DFT results

CCSD(T)//ωB97X-D3(BJ) gives the gas-phase dissociative electron attachment e⁻ + Si(SiMe3)F2 → SiF2⁻ + SiMe3 (remark: not checked against measurements) a thermochemical threshold at 0 K of 1.10 eV.
HSE06-D3(BJ)//r²SCAN+rVV10 predicts that the reaction N-H* + Hf(NMe2)4 → N-Hf(NMe2)3* + HNMe2 (Hf(NMe2)4 = tetrakis(dimethylamido)hafnium) at a full inhibitor layer of (dimethylamino)trimethylsilane (bound by SiMe3(NMe2) + H* → SiC3H9* + C2H7N; 2.0 per nm²) on β-Si3N4(0001) with 6.0 OH and 6.0 NH per nm² (1.50 nm² cell) (remark: not checked against measurements; from a constrained structure, not a true saddle; the slab has a lower form) has a transition-state energy referenced to the reactants at infinite separation of 5.29 eV, an E_a from the adsorbed state of 5.88 eV and a change in transition-state energy due to the inhibitor (inhibited − uninhibited, most favorable site on each) of 5.62 eV.
DFT-r2SCAN predicts that interstitial Al in Al3Zr (space group I4/mmm) (D023 structure) (remark: not checked against measurements) has an activation volume of migration in the basal plane of -2.6 Å3, an in-plane attempt frequency ν* (Vineyard), basal plane of 10 THz and an absolute value of the imaginary vibrational frequency at the transition state for diffusion within the basal plane of 1.7 THz.
optB88-vdW//r²SCAN+rVV10 predicts that RuO4 adsorbed on a full inhibitor layer of butylphosphonic acid (bound by BuPO3H2 → PC4H10O3* + ½ H2; 5.6 per nm²), less one molecule per cell, on clean TiN(100) (1.78 nm² cell) (remark: not checked against measurements; its electronic state is in doubt; the adsorbed precursor is ionized, so this holds only at about one per cell) has a molecular adsorption energy, E(surface + molecule) − E(surface) − E(molecule) of -1.36 eV.
r²SCAN+rVV10 gives the reaction HfCp(NMe2)3 → Hf(C5H5)(NMe2)2* + NMe2* (HfCp(NMe2)3 = (cyclopentadienyl)tris(dimethylamido)hafnium) at a full inhibitor layer of thiophene (bound by thiophene → C4H4S*; 2.7 per nm²) on bare W(110) (1.48 nm² cell) (remark: not checked against measurements; other bonds change too) a transition-state energy referenced to the reactants at infinite separation of 0.15 eV, an E_a from the adsorbed state of 1.19 eV, a change in transition-state energy due to the inhibitor (inhibited − uninhibited, most favorable site on each) of 3.12 eV and a reaction energy from the separated reactants to the adsorbed products of -0.95 eV.
ωB97M-V//ωB97X-D3(BJ) predicts that O atom loss from gaseous B(O)H to form BH (remark: not checked against measurements) has a BDE at 0 K of 9.57 eV.
ωB97X-D3(BJ) predicts that gaseous AsH2(SMe)⁺ (doublet, cation of: (methanethiolato)arsine) has a zero-point energy E_ZP of 1.486 eV, a smallest harmonic wavenumber of 82 cm⁻¹ and a highest harmonic frequency of 3196 cm⁻¹.
r²SCAN + Landauer transport gives the Σ5 (310)[001] symmetric tilt GB in CsCl-type RuAl with Co on Al sites (1.18 solute atoms per nm²) (remark: this method missed its lab check on pure metals' clean boundaries; the functionals differ widely on the added resistance; what a magnetic solute adds depends strongly on the functional; may not be converged) a spin-up areal resistance of 4.99 fΩ m² and a specific resistance of the spin-down channel of 5.15 fΩ m².